Computed values

Calculations on a Br atom (bonded to Si; one of 2 alike) of gaseous dibromosilane (SiH2Br2) (isolated molecule) with all-electron r²SCAN ΔSCF on r²SCAN+rVV10 geometries yield a ΔBE(Br 3d5/2) vs. Br bonded to H in HBr(g) of -0.87 eV.

With PBEsol ΔSCF on r²SCAN+rVV10 geometries, we obtain for a Br atom (bonded to Zn of the surface; accepting an H bond from S) of reacted HBr (split into Br (on Zn) and H (on S)) on bare zinc-blende ZnS(110) (adsorbate coverage of 0.82 per nm²) (remark: not checked against measurements; other products may be lower) a ΔBE(Br 3d5/2) vs. Br bonded to H in HBr(g) of -3.66 eV.